Relaxed structures from a DFT study of interstitial Ga in GaP (F-43m)

They can include metastable forms and reference structures, such as a clean host or a free molecule. Learned potentials proposed many of the starting structures, and made any amorphous part.

A periodic cell (Ga109P108, charge +1), relaxed in HSE06:
217
Lattice="0 0 16.3558 0 16.3559 0 -16.3559 0 0" pbc="T T T"
Ga -5.489 5.485 0.003
Ga -13.591 13.587 0.003
P -14.96 1.358 1.357
P -9.54 1.358 1.357
P -4.12 1.357 1.359
Ga -1.36 1.356 1.359
P -12.258 4.089 1.359
P -6.821 4.089 1.356
P -1.361 4.116 1.358
P -14.987 6.818 1.359
P -9.54 6.814 1.357
P -4.093 6.817 1.356
P -12.262 9.536 1.357
P -6.818 9.536 1.357
P -1.362 9.536 1.357
P -14.987 12.255 1.356
P -9.54 12.258 1.357
P -4.093 12.254 1.359
P -12.259 14.983 1.356
P -6.822 14.982 1.359
P -1.362 14.956 1.357
Ga -10.898 2.723 2.722
Ga -5.472 2.734 2.735
Ga -13.59 5.486 2.712
Ga -8.182 5.453 2.724
Ga -2.738 5.468 2.735
Ga -16.353 8.178 2.722
Ga -10.894 8.181 2.721
Ga -5.457 8.177 2.724
Ga -13.623 10.894 2.724
Ga -8.185 10.89 2.721
Ga -2.727 10.894 2.722
Ga -16.341 13.604 2.734
Ga -10.898 13.619 2.724
Ga -5.49 13.586 2.712
Ga -13.608 16.337 2.734
Ga -8.182 16.349 2.722
Ga -16.23 2.846 2.845
Ga -2.851 16.226 2.846
P -12.259 1.36 4.089
P -6.822 1.357 4.089
P -1.362 1.358 4.115
P -9.539 4.085 4.085
P -4.091 4.087 4.087
P -12.248 6.828 4.092
P -6.815 6.811 4.085
P -1.361 6.818 4.089
P -14.99 9.536 4.085
P -9.54 9.536 4.087
P -4.09 9.535 4.085
P -6.832 12.244 4.092
P -12.265 12.261 4.085
P -1.364 12.255 4.089
P -14.989 14.985 4.087
P -9.541 14.986 4.085
P -14.902 4.175 4.173
P -4.179 14.898 4.173
Ga -8.177 8.173 5.449
Ga -10.902 10.898 5.449
Ga -5.49 0.003 5.485
Ga -13.591 2.712 5.485
Ga -8.182 2.724 5.453
Ga -2.739 2.735 5.468
Ga -10.896 5.45 5.45
Ga -5.456 5.452 5.451
Ga -0.007 5.486 5.485
Ga -13.625 8.18 5.45
Ga -2.728 8.177 5.453
Ga -16.352 10.894 5.453
Ga -5.454 10.892 5.45
Ga -13.624 13.62 5.451
Ga -8.184 13.621 5.45
Ga -2.716 13.587 5.485
Ga -16.341 16.337 5.467
Ga -10.898 16.348 5.453
P -14.987 1.359 6.817
P -9.54 1.358 6.813
P -4.093 1.356 6.817
P -12.248 4.091 6.828
P -6.815 4.085 6.811
P -1.361 4.089 6.817
P -14.984 6.828 6.828
P -9.538 6.812 6.812
P -4.089 6.811 6.811
P -12.264 9.538 6.812
P -6.816 9.534 6.812
P -1.362 9.536 6.813
P -4.095 12.244 6.828
P -14.991 12.261 6.811
P -9.542 12.259 6.812
P -12.265 14.987 6.811
P -6.832 14.98 6.828
P -1.364 14.983 6.817
Ga -16.353 2.723 8.177
Ga -10.894 2.721 8.181
Ga -5.457 2.724 8.177
Ga -8.177 5.449 8.173
Ga -13.625 5.45 8.18
Ga -2.728 5.453 8.177
Ga -10.902 8.174 8.174
Ga -5.453 8.173 8.173
Ga 0.002 8.181 8.181
Ga -13.627 10.898 8.173
Ga -8.178 10.898 8.174
Ga -2.725 10.89 8.181
Ga -16.352 13.619 8.177
Ga -10.902 13.622 8.173
Ga -5.454 13.621 8.18
Ga -13.623 16.348 8.177
Ga -2.727 16.349 8.177
Ga -8.185 16.35 8.181
P -12.262 1.358 9.535
P -6.818 1.358 9.535
P -1.362 1.358 9.535
P -14.99 4.085 9.536
P -9.54 4.088 9.535
P -4.09 4.086 9.535
P -12.264 6.812 9.537
P -6.816 6.812 9.533
P -1.362 6.813 9.535
P -14.988 9.536 9.535
P -9.54 9.536 9.535
P -4.092 9.536 9.536
P -12.264 12.259 9.533
P -6.816 12.26 9.537
P -1.362 12.258 9.535
P -14.99 14.986 9.535
P -9.54 14.984 9.535
P -4.09 14.986 9.536
Ga -13.623 2.724 10.894
Ga -8.185 2.721 10.89
Ga -2.727 2.723 10.894
Ga -10.902 5.449 10.898
Ga -16.352 5.453 10.894
Ga -5.454 5.45 10.891
Ga -13.627 8.173 10.898
Ga -8.178 8.174 10.897
Ga -2.725 8.181 10.89
Ga -16.354 10.89 10.89
Ga -10.902 10.898 10.897
Ga -5.453 10.898 10.898
Ga -13.625 13.621 10.891
Ga -8.177 13.622 10.898
Ga -2.728 13.618 10.894
Ga -16.353 16.349 10.893
Ga -5.457 16.348 10.894
Ga -10.894 16.35 10.89
P -6.832 4.092 12.244
P -4.096 6.828 12.243
P -14.984 12.244 12.243
P -12.248 14.98 12.243
P -14.987 1.357 12.254
P -9.54 1.358 12.258
P -4.093 1.359 12.254
P -12.265 4.085 12.26
P -1.363 4.089 12.254
P -14.991 6.811 12.26
P -9.542 6.812 12.259
P -12.264 9.534 12.259
P -6.816 9.538 12.259
P -1.362 9.536 12.258
P -9.538 12.259 12.259
P -4.089 12.261 12.26
P -6.815 14.987 12.26
P -1.361 14.982 12.253
Ga -13.59 0.003 13.585
Ga -16.341 2.734 13.603
Ga -10.899 2.724 13.618
Ga -5.489 2.712 13.586
Ga -13.624 5.452 13.62
Ga -8.184 5.45 13.621
Ga -2.716 5.485 13.586
Ga -16.352 8.177 13.618
Ga -10.902 8.173 13.622
Ga -5.454 8.18 13.621
Ga -13.625 10.892 13.621
Ga -8.177 10.898 13.622
Ga -2.728 10.894 13.618
Ga -10.896 13.621 13.621
Ga -5.456 13.62 13.62
Ga -0.007 13.586 13.585
Ga -8.182 16.348 13.618
Ga -2.738 16.337 13.603
P -4.177 4.173 14.899
P -14.902 14.898 14.896
P -12.258 1.356 14.982
P -6.821 1.359 14.982
P -1.361 1.357 14.956
P -14.989 4.087 14.985
P -9.541 4.086 14.986
P -12.265 6.811 14.986
P -6.832 6.828 14.979
P -1.363 6.817 14.982
P -14.99 9.535 14.986
P -9.54 9.536 14.983
P -4.09 9.537 14.986
P -12.248 12.244 14.98
P -6.815 12.261 14.986
P -1.361 12.254 14.982
P -9.539 14.986 14.986
P -4.091 14.985 14.984
Ga -2.849 2.845 16.227
Ga -16.23 16.226 16.225
Ga -13.607 2.735 16.337
Ga -8.182 2.723 16.348
Ga -16.341 5.468 16.337
Ga -10.899 5.453 16.347
Ga -13.622 8.177 16.347
Ga -2.727 8.178 16.349
Ga -16.353 10.894 16.348
Ga -5.457 10.894 16.347
Ga -8.182 13.618 16.347
Ga -2.739 13.603 16.337
Ga -10.898 16.349 16.348
Ga -5.472 16.337 16.337
Ga -8.186 8.181 16.35
Ga -10.894 10.89 16.351

A periodic cell (Ga109P108, charge -1), relaxed in HSE06:
217
Lattice="0 0 16.3558 0 16.3559 0 -16.3559 0 0" pbc="T T T"
Ga -10.911 0.002 0
Ga -5.48 -0.001 0.003
Ga -13.602 2.75 0.006
Ga -8.18 2.73 0.002
Ga -10.893 5.465 0.006
Ga -5.462 5.464 -0.001
Ga -0.004 5.468 0.013
Ga -13.623 8.18 0
Ga -8.178 8.178 0.001
Ga -2.729 8.179 0.001
Ga -5.467 10.891 0.003
Ga -8.181 13.627 -0.001
Ga -2.742 2.764 0.063
Ga -0.805 0.967 0.971
P -9.544 1.365 1.365
P -4.136 1.371 1.376
P -14.892 1.454 1.443
P -12.248 4.115 1.37
P -6.825 4.102 1.366
P -1.346 4.132 1.409
P -14.984 6.825 1.369
P -9.537 6.827 1.367
P -4.097 6.822 1.367
P -12.264 9.546 1.363
P -6.825 9.536 1.366
P -1.364 9.54 1.365
P -4.113 12.243 1.363
P -14.994 12.266 1.35
P -9.543 12.266 1.363
P -1.448 14.928 1.43
P -12.27 14.993 1.365
P -6.825 14.987 1.371
Ga -13.61 0.011 2.744
Ga -8.181 0.003 2.73
Ga -10.904 2.732 2.731
Ga -5.476 2.735 2.735
Ga -13.609 5.477 2.735
Ga -8.181 5.461 2.731
Ga -2.724 5.483 2.743
Ga -10.897 8.192 2.728
Ga -5.455 8.183 2.729
Ga 0.001 8.183 2.73
Ga -13.633 10.911 2.719
Ga -8.177 10.91 2.726
Ga -2.731 10.906 2.724
Ga -16.342 13.626 2.732
Ga -10.905 13.635 2.723
Ga -5.45 13.629 2.729
Ga -2.752 0.054 2.774
Ga -16.282 2.82 2.817
P -12.25 1.37 4.112
P -6.826 1.366 4.102
P -1.348 1.409 4.127
P -9.539 4.095 4.095
P -4.087 4.092 4.093
P -12.251 6.834 4.097
P -6.814 6.819 4.094
P -1.361 6.834 4.109
P -14.991 9.548 4.089
P -9.535 9.549 4.091
P -4.089 9.543 4.093
P -12.269 12.272 4.086
P -6.815 12.269 4.089
P -1.365 12.268 4.09
P -14.995 15.007 4.092
P -9.543 14.995 4.092
P -4.113 14.995 4.114
P -14.946 4.172 4.17
Ga -10.903 10.91 5.447
Ga -13.633 13.639 5.446
Ga -8.177 13.632 5.448
Ga -10.894 0.007 5.463
Ga -5.467 -0.001 5.467
Ga -0.007 0.015 5.465
Ga -13.61 2.736 5.475
Ga -8.181 2.731 5.462
Ga -2.724 2.741 5.482
Ga -16.354 5.493 5.492
Ga -10.899 5.458 5.457
Ga -5.449 5.452 5.452
Ga -13.626 8.188 5.453
Ga -8.175 8.182 5.453
Ga -2.729 8.186 5.461
Ga -5.452 10.908 5.45
Ga -0.005 10.906 5.452
Ga -2.731 13.634 5.452
P -14.985 1.37 6.822
P -9.537 1.368 6.827
P -4.097 1.367 6.822
P -12.25 4.097 6.833
P -6.813 4.094 6.819
P -1.361 4.109 6.832
P -14.979 6.835 6.834
P -9.535 6.819 6.819
P -4.091 6.817 6.818
P -12.259 9.545 6.812
P -6.812 9.543 6.815
P -1.362 9.541 6.817
P -14.991 12.268 6.81
P -9.535 12.267 6.809
P -4.089 12.265 6.815
P -12.264 14.995 6.812
P -6.825 14.992 6.822
P -1.364 14.993 6.817
Ga -13.623 0.002 8.178
Ga -8.178 0.001 8.18
Ga -2.729 0.001 8.179
Ga -10.895 2.729 8.191
Ga -5.454 2.729 8.184
Ga 0.001 2.732 8.181
Ga -13.625 5.454 8.187
Ga -8.174 5.454 8.182
Ga -2.728 5.46 8.187
Ga -10.901 8.18 8.178
Ga -5.453 8.179 8.179
Ga 0 8.179 8.178
Ga -13.626 10.905 8.17
Ga -8.175 10.905 8.176
Ga -2.729 10.897 8.172
Ga -10.897 13.63 8.166
Ga -5.455 13.629 8.175
Ga 0.001 13.628 8.175
P -12.262 1.364 9.543
P -6.821 1.366 9.538
P -1.363 1.366 9.539
P -14.99 4.091 9.546
P -9.533 4.091 9.549
P -4.088 4.091 9.545
P -12.258 6.814 9.544
P -6.811 6.814 9.544
P -1.362 6.818 9.54
P -14.979 9.524 9.522
P -9.535 9.539 9.539
P -4.091 9.54 9.541
P -1.361 12.249 9.524
P -12.25 12.261 9.524
P -6.814 12.264 9.539
P -14.984 14.989 9.533
P -9.537 14.991 9.531
P -4.096 14.991 9.536
Ga -5.462 0.003 10.894
Ga -13.63 2.722 10.908
Ga -8.173 2.725 10.91
Ga -2.729 2.722 10.909
Ga -10.901 5.449 10.909
Ga -5.45 5.449 10.909
Ga -0.003 5.453 10.905
Ga -13.625 8.171 10.903
Ga -8.174 8.176 10.904
Ga -2.728 8.171 10.898
Ga -16.354 10.866 10.865
Ga -10.899 10.901 10.9
Ga -5.448 10.906 10.906
Ga -13.609 13.622 10.881
Ga -8.181 13.627 10.897
Ga -2.723 13.615 10.875
Ga -0.004 16.345 10.89
Ga -10.893 16.352 10.893
P -1.361 9.526 12.248
P -14.946 12.188 12.186
P -1.345 14.949 12.226
P -12.248 14.988 12.243
P -14.99 1.353 12.261
P -9.541 1.363 12.265
P -4.103 1.357 12.252
P -12.267 4.088 12.27
P -6.811 4.086 12.272
P -1.362 4.091 12.267
P -14.99 6.812 12.267
P -9.533 6.809 12.267
P -4.088 6.813 12.267
P -12.25 9.525 12.261
P -6.813 9.539 12.264
P -9.539 12.263 12.263
P -4.087 12.265 12.266
P -6.825 14.992 12.256
Ga -16.282 13.54 13.538
Ga -8.18 0 13.628
Ga -16.333 2.736 13.622
Ga -10.902 2.725 13.632
Ga -5.443 2.725 13.632
Ga -8.173 5.447 13.633
Ga -2.729 5.45 13.636
Ga -13.63 5.45 13.636
Ga -10.895 8.167 13.629
Ga -5.454 8.174 13.629
Ga 0.001 8.177 13.626
Ga -13.61 10.883 13.622
Ga -8.181 10.896 13.627
Ga -2.724 10.876 13.617
Ga -10.904 13.627 13.626
Ga -5.476 13.622 13.623
Ga -2.741 16.295 13.596
Ga -13.603 16.351 13.608
P -1.427 1.43 14.93
P -1.349 12.231 14.949
P -14.892 14.914 14.904
P -12.266 1.368 14.989
P -6.822 1.37 14.988
P -14.99 4.097 15.005
P -9.541 4.093 14.994
P -4.104 4.107 15.001
P -12.262 6.815 14.993
P -6.822 6.82 14.992
P -1.363 6.819 14.992
P -14.985 9.536 14.988
P -9.536 9.531 14.99
P -4.097 9.536 14.991
P -12.25 12.245 14.988
P -6.826 12.256 14.992
P -9.544 14.993 14.992
P -4.135 14.982 14.988
Ga -0.805 15.387 15.391
Ga -0.006 10.893 16.343
Ga -13.609 13.614 16.347
Ga -2.753 13.583 16.305
Ga -10.894 10.894 16.351
